DFT results

Task: estimate the r²SCAN+D3(BJ)-ATM result for a (110)-oriented antifluorite K2O surface (11.2 Å thick film).
Answer: IP 2.5 eV

Task: estimate the PET-OMat-S (machine-learned potential) result for the P_S defect in ordered PtS0.5SeTe0.5 (P3m1) (sublattice concentration 1/4) (remark: doubtful: it includes the strain energy of another functional's geometry).
Answer: substitutional energy 0.1 eV

Task: estimate the PBE result for a sheet of W2MoS6 (Cm) (2L) (remark: doubtful).
Answer: electron affinity 4.0 eV

Task: estimate the PBE result for ordered Mg0.8Zn0.2O (Immm).
Answer: min. optical phonon freq. at Γ (imag. as negative) 130.5 cm-1

Task: estimate the r2SCAN result for Hf6C5 (C2/m).
Answer: D(E) averaged from about 0.4 eV below to about 0.4 eV above EF 0.207 states/eV per atom

Task: estimate the PBEsol result for a (11-20)-oriented SrIn2P2 surface (P63/mmc) (4.1 Å thick film).
Answer: average nearest-neighbor distance 2.572 Å, film thickness (nucleus to nucleus) 2.090 Å and separation of the closest pair of atoms 2.484 Å

Q: What does PBEsol give for Be9Mg2Ga (P-62m)?
A: The compression modulus is 84 GPa.

Q: What does PBEsol give for Ti2WSi6 (C222)?
A: The D(E) averaged from about 0.2 eV below to about 0.2 eV above EF is 0.278 states/eV per atom.

Task: estimate the r²SCAN+SOC result for a (100)-oriented InGaAlSb3 surface (Imm2) (6.7 Å thick film) (remark: doubtful: it includes the strain energy of another functional's geometry).
Answer: surface energy per unit area 0.6 J/m^2

Q: What does SevenNet-l3i5 (machine-learned potential) give for RuCuAl4 (P21/m)?
A: The min. optical phonon freq. at Γ (imag. as negative) is 74.54 cm-1.

Q: What does rev-vdW-DF2 give for the Mo_S⁰ defect in bulk Janus 2H-MoSSe (24-atom host supercell, chemical potentials taken from the elemental phases)?
A: The formation enthalpy is 5.5 eV.

Q: What does PBEsol give for a neutral O vacancy (site 5 of 8) in SiO2 (P1) (24-atom cell, Si-rich)?
A: The formation enthalpy is 1.4 eV.

Q: What does PET-OMat-S (machine-learned potential) give for cubic SrSnO3 (Pm-3m)?
A: The VRH shear modulus G is 86.65 GPa, the VRH Young's modulus is 216.0 GPa, the elastic stiffness c11 is 273.9 GPa, the elastic stiffness c12 is 76.17 GPa, the elastic stiffness c44 is 79.33 GPa and the Voigt-Reuss-Hill Poisson ratio ν_VRH is 0.247.

Task: estimate the MACE-MPA-0 (machine-learned potential) result for Mg2ZnO3 (Cmc21).
Answer: volume 12 Å3/atom

Q: What does PBEsol give for the (10-10) surface of MoIr (R-3m) (4.7 Å film)?
A: The D(E) averaged from about 0.2 eV below to about 0.2 eV above EF is 0.891 states/eV per atom.

Task: estimate the PBEsol result for the Sb_Ti defect in TiSiO4 (F-43m) (sublattice concentration 1/4).
Answer: net spin magnetic moment per cell 0.999 Bohr magnetons and highest spin moment of any atom 0.208 Bohr magnetons